Computed values

AlBNAs (P-6m2)
functional: PBE+D3(BJ)
theoretical band gap Eg: 0.59 eV

2H-metallic silver, +0.75% biaxial strain in the (11-20) plane
functional: rVV10
theoretical band gap Eg: 0.00 eV
measured: unstrained Ag (phase not stated): band gap = 0 eV (a metal, no gap)